Simulation summary

According to r2SCAN+SOC, a rhombohedral Pd2Sn4Sb(0001) slab (space group R-3m) (9.5 Å film) has a density of states within about 0.2 eV of the Fermi energy of 0.469 states/eV per atom.
At the PBEsol level, Sc replacing Zr in tetragonal CaZrMn4Si4 (space group P4/mmm) (1 in 4) shows a substitutional energy of 0.30 eV.
According to LDA, Pd3NiSi4 (space group Pm) has a density of states within about 0.4 eV of the Fermi energy of 0.294 states/eV per atom.
According to PBEsol, a (10-10) film of Au5Al (about 13 Å thick ({11-20} on the underlying hexagonal axes), with Cu for the outermost Au) has an average distance from each atom to its closest neighbor of 2.628 Å, a geometric thickness (center to center of the outermost atoms) of 10.72 Å and a nearest-neighbour separation between a substitutional atom and the host film of 2.510 Å.
At the HSE06 level, a tetragonal ZrTi2Nb2N5(110) slab (space group I4mm) (6.5 Å film) (remark: doubtful: it includes the strain energy of another functional's geometry) shows a γ_surf of 1.41 J m-2.
According to rVV10, rhombohedral HfZrSnS6 (space group R3) has an elastic tensor component C33 of 37.41 GPa, an elastic tensor component C44 of 8.42 GPa and a VRH Poisson's ratio of 0.268.
At the r²SCAN level, La at a substitutional site (14-fold site) in omega-phase titanium (5.56% La) shows a density of states within about 0.4 eV of the Fermi energy of 1.130 states/eV per atom.
According to HSE06, Ag replacing Pt in monoclinic ScRh2PtB (space group P2/m) (1 in 6) (remark: doubtful: it includes the strain energy of another functional's geometry) has a substitutional energy of 2.42 eV.
According to r2SCAN+SOC, Rh replacing Pt (next to 3 Pt and 3 Te) in mitrofanovite Pt3Te4 (16.7% Rh) has a density of states within about 0.4 eV of the Fermi energy of 0.380 states/eV per atom.
According to PBEsol, Cu replacing Mn in full-Heusler Co2MnGa (1 in 8) has a density of states within about 0.4 eV of the Fermi energy of 0.745 states/eV per atom, a spin polarization around the Fermi energy of 33.65 %, a net magnetic moment of the simulation cell (spin only) of 31.21 μ_B and a highest spin magnetic moment among all atomic sites of 2.715 μ_B.
According to HSE06, Mn replacing Zr in c-zirconium(IV) nitride (1 in 12) (remark: doubtful: the moment doesn't fit the electron count, so bands are partly filled on this k-mesh) has a calculated widest gap in the density of states around EF of 0.592 eV, a calculated ε(lowest unoccupied) − ε(highest occupied) of 0.000 eV, a net magnetic moment of the simulation cell (spin only) of 3.75 μ_B and a highest spin magnetic moment among all atomic sites of 3.798 μ_B. In the lab, undoped Zr3N4 (cubic (c-Zr3N4), I-43d) shows a band gap of 1.6 eV.
According to HSE06, a trigonal CsYMnBr6(11-20) slab (space group P312) (3.5 Å film) has a valence band maximum below the vacuum level of 6.82 eV.